{"compound": "aqueous conversion of [Ga(HS)(H2O)5]²⁺ (octahedral, singlet) to [Ga(HS)(H2O)4]²⁺ (trigonal bipyramidal, singlet)", "system": "balanced by liquid water; ligand, in any protonation state: sulfide", "method": "ωB97M-V/SMD//B3LYP-D4 with no outer waters", "remark": "not checked against measurements", "standard Gibbs energy change at 25 °C [kJ/mol]": 19.5}
{"compound": "W substitution for Si at the (110) TB in MnP-type NiSi", "system": "X_Si substitutional at the GB, distance to GB plane 3.3 Å, one X atom per 0.68 nm²", "method": "r2SCAN meta-GGA", "remark": "not checked against measurements", "segregation energy from a substitutional site in bulk NiSi (negative if bound) [eV]": -0.51}
{"compound": "pre-reaction complex of the gas-phase protolysis RuOF4 + N2H4 → RuO(NH2NH)F3 + HF", "system": "singlet state", "method": "ωB97X-D3(BJ)", "remark": "spin-contaminated", "Ru-F distance (bond that the reaction breaks) [Å]": 1.87, "Ru-F Mayer bond order (bond that the reaction breaks)": 0.77, "H-N distance (bond that the reaction breaks) [Å]": 1.02, "H-N Mayer bond order (bond that the reaction breaks)": 0.98, "Ru-N distance (bond that the reaction forms) [Å]": 2.25, "Ru-N Mayer bond order (bond that the reaction forms)": 0.55}
{"compound": "GaN in the flat-layer P6_3/mmc-type hexagonal structure (planarity imposed), 33.3% of cation sites occupied by Sc", "system": "ε_xx = ε_yy = +2% referred to the wurtzite phase's (0001) plane, one SQS realization, Ga32Sc16N48", "method": "DFT (PBEsol)", "remark": "not checked against measurements", "lattice constant a [Å]": 3.365, "lattice constant c [Å]": 4.684}
{"compound": "reaction Ru(dmbd)(CO)3* → Ru(CO)3* + dmbd* on Ru(0001) precovered with 7.5 O per nm²", "system": "1.59 nm² cell, dmbd: 2,3-dimethylbutadiene", "method": "rev-vdW-DF2", "remark": "this method missed its lab check on clean surfaces' barriers; a lower path may have been missed; only an estimate, as no saddle converged", "energy of the transition state relative to the gas-phase reactant [eV]": -0.75}
{"compound": "HfBr4 adsorbed on α-cristobalite SiO2(101) with 4.9 single silanols per nm²", "system": "coverage 0.61 per nm², intact", "method": "r²SCAN+rVV10", "net Bader charge on the adsorbate [e]": 0.03, "vacuum level shift on adsorption [eV]": 0.67}
{"compound": "decomposition of surface-bound OC(O)CFO to surface-bound CFC(O)O and oxygen adatom on Cu(111)", "method": "optB88-vdW//rev-vdW-DF2", "remark": "not checked against measurements", "reaction energy (each species adsorbed separately) [eV]": 1.83}
{"compound": "AlN(0001) with H background coverage around the reaction site", "system": "reaction NH2* + H* → NH* + H2(g) (elimination from an adsorbed fragment; the group's H leaves with the other site's H) at two neighbouring top atoms (Al-NH2 and Al-H), θ(H) = 3/4, in-plane cell area 1.00 nm²", "method": "transition-state theory on HSE06-D3(BJ)//r²SCAN+rVV10", "remark": "not checked against measurements; the surface rearranged as it relaxed", "log10 of the rate constant of crossing the barrier in s⁻¹ (1100 °C)": 8.0, "log10 of the rate constant of crossing the barrier in s⁻¹ (1350 °C)": 8.8, "log10 of the rate constant of crossing the barrier in s⁻¹ (1600 °C)": 9.4}
{"compound": "Ge(110):H (1 H per top Ge)", "system": "etch step (*Ge)(*GeH)2GeH + HBr(g) → (*Ge)(*GeH)GeHBr + *GeH2 (HBr breaking the Ge-Ge chain bond), supercell cross-section 1.36 nm²", "method": "r²SCAN+rVV10", "zero-point correction to the activation barrier (from the adsorbed state) [eV]": -0.04, "zero-point correction to the transition-state energy (relative to the separated reactants) [eV]": -0.02, "zero-point correction to the adsorption energy before reaction [eV]": 0.02, "zero-point correction to the reaction energy (from the separated reactants to the product) [eV]": 0.07}
{"compound": "V_N near the Al0.25Ga0.75N/GaN(0001) interface, with the Al0.25Ga0.75N pseudomorphic", "system": "0.9 Å inside GaN from its N-polar (000-1) interface with Al0.25Ga0.75N (interface 2), bonded to 1 Al and 3 Ga", "method": "HISS", "remark": "one site in one model; a metastable level in HSE06; the same calculation in HSE06 missed its lab check", "transition level above valence band of GaN (+3/+2) [eV]": 1.03, "transition level above valence band of GaN (+2/+1) [eV]": 0.87}
{"compound": "InGaZnO4 in the amorphous state", "system": "In atom (neighbours O at 2.12, 2.15, 2.16, 2.20 and 2.28 Å; nearest metal Ga at 3.19 Å; 2.05 Å from the defect) at an O vacancy (charge +1; the missing O was bonded to 3 In; nearest metals In at 1.9 Å, In at 2.0 Å, In at 2.2 Å, Zn at 3.1 Å and In at 3.2 Å)", "method": "r2SCAN meta-GGA", "remark": "a learned potential made the glass; it may ionize in a larger cell; this form is never the stable one in HSE06", "net s spin on the atom (in its PAW sphere) [electrons]": 0.011, "net p spin on the atom (in its PAW sphere) [electrons]": 0.008, "net d spin on the atom (in its PAW sphere) [electrons]": 0.006}
{"compound": "aluminum-doped ZrO2, monoclinic P21/c polymorph, 6.25% cation-site substitution, 1.56% of O sites vacant as compensation", "system": "zero stress, one Zr30Al2O63 special quasirandom structure (SQS)", "method": "HSE06 on r²SCAN+rVV10 geometries", "remark": "not checked against measurements", "computed band gap (counting any defect levels) [eV]": 5.2}
{"compound": "AlF3 (amorphous)", "system": "reaction Al* + 3 F* + 2 CH4(g) → Al vacancy + AlF(CH3)2(g) + 2 HF(g) at a top Al atom (originally bonded to 5 F), 1.39 nm^2 surface supercell", "method": "ωB97M-V//r²SCAN+rVV10", "remark": "r2SCAN+rVV10 missed its lab check on which materials etch; one site of one small amorphous model", "overall reaction energy per atom removed [eV]": 7.87}
{"compound": "gas-phase dissociation SiH(NHMe) → SiH + NHMe", "method": "ωB97M-V//ωB97X-D3(BJ)", "remark": "not checked against measurements", "bond dissociation energy at 0 K [eV]": 4.35}
{"compound": "the gas-phase reaction Mn(nacnac)2 → Mn(nacnac) + nacnac", "system": "nacnac: N,N'-dimethyl-2,4-pentanediiminato", "method": "PBE0-D3(BJ)", "remark": "not checked against measurements", "bond dissociation enthalpy at 298 K [kJ/mol]": 396.3, "reaction entropy at 298 K and 1 bar [J/(mol K)]": 207}
{"compound": "an O vacancy in amorphous In-Ga-Zn oxide (In:Ga:Zn = 1:3:2)", "system": "mean over sites", "method": "DD-PBE0 + transition-state theory with r²SCAN prefactors", "remark": "a learned potential made the glass; not checked against measurements; in r2SCAN it would probably ionise first at most sites; a larger cell would probably lower r2SCAN's barrier at some sites", "log10 of the lowest-barrier hop's rate per second (charge 0, the vacancy moves, at 100 °C)": -5.2, "log10 of the lowest-barrier hop's rate per second (charge 0, the vacancy moves, at 250 °C)": 0.2, "log10 of the lowest-barrier hop's rate per second (charge 0, the vacancy moves, at 400 °C)": 3.2}
{"compound": "V_Si near the interface of Si0.75Ge0.25 grown pseudomorphically on Si(001)", "system": "in the Si0.75Ge0.25, 0.7 Å away from interface 1, site bonded to 1 germanium and 3 silicon atoms", "method": "TASK", "remark": "one site in one model; the same calculation in HSE06 missed its lab check", "transition level above valence band of Si0.75Ge0.25 (0/-1) [eV]": 0.34, "transition level above valence band of Si0.75Ge0.25 (-1/-2) [eV]": 0.48}
{"compound": "bare monoclinic HfO2(-111)", "system": "F atom (bonded to C, and to Hf of the surface; one of 2 alike) of intact adsorbed octafluorocyclobutane, coverage 0.76 per nm²", "method": "HSE06 ΔSCF on r²SCAN+rVV10 geometries", "remark": "its lab check passed, but had no case like this", "core-level F 1s binding energy (from the vacuum level of the adsorbate-free surface, calibrated to one measured line) [eV]": 694.26}
{"compound": "gas-phase dissociative ionization e⁻ + MoCl5(NHtBu) → MoCl4(NHtBu)⁺ + Cl + 2 e⁻", "method": "ωB97M-V//ωB97X-D3(BJ)", "remark": "not checked against measurements; the neutral has a lower form", "thermochemical threshold energy at 0 K [eV]": 9.59}
{"compound": "gas-phase dissociative electron attachment e⁻ + TiCl4(NMe3) → TiCl4⁻ + NMe3", "method": "B2GP-PLYP-D3(BJ)//ωB97X-D3(BJ)", "remark": "not checked against measurements", "thermochemical threshold energy at 0 K [eV]": -1.84}
{"compound": "Ta(HF)(NH)F2 adsorbed on N-terminated ε-TaN(10-11)", "method": "rev-vdW-DF2", "remark": "some starts fell apart, so it may be short-lived", "Ta-N bond length within the adsorbate [Å]": 2.02, "N-H bond length within the adsorbate [Å]": 1.03}
{"compound": "amorphous Al2O3 surface with an OH density of 7.2 nm⁻²", "system": "reaction W(CO)6 → W(CO)5* + CO, simulation cell cross-section 1.11 nm²", "method": "rev-vdW-DF2//r²SCAN+rVV10", "remark": "not checked against measurements; one patch of a glass that a learned potential made; other bonds change too; the slab has a lower form", "reaction energy (from the separated reactants to the adsorbed products) [eV]": 0.10, "reaction energy (from the separated reactants to the separated products) [eV]": 0.28, "desorption energy of the gaseous product [eV]": 0.18}
{"compound": "bare (110)-oriented molybdenum surface", "system": "surface Mo atom (bonded to 10 Mo, and to N of the adsorbate; 0.1 Å above the adsorbate-free surface's top heavy atom) beside intact adsorbed NH3, surface coverage 0.89 nm⁻²", "method": "r²SCAN ΔSCF on r²SCAN+rVV10 geometries", "core-level Mo 3d5/2 binding energy (from the Fermi level, calibrated to one measured line) [eV]": 227.85, "core-level Mo 3d5/2 binding-energy shift (relative to the substrate's own line) [eV]": -0.04, "initial-state part of the Mo 3d5/2 shift (relative to the substrate's own line) [eV]": 0.11, "final-state (screening) part of the Mo 3d5/2 shift (relative to the substrate's own line) [eV]": -0.15}
{"compound": "gas-phase reaction MoO2(NH2)2 → MoO2(NH2) + NH2", "method": "a collision-limit estimate on CCSD(T)//PBE0-D3(BJ)", "remark": "not checked against measurements", "log10 of an upper bound on the high-pressure rate constant in s⁻¹ (200 °C)": -21.5, "log10 of an upper bound on the high-pressure rate constant in s⁻¹ (300 °C)": -14.6, "log10 of an upper bound on the high-pressure rate constant in s⁻¹ (400 °C)": -9.7}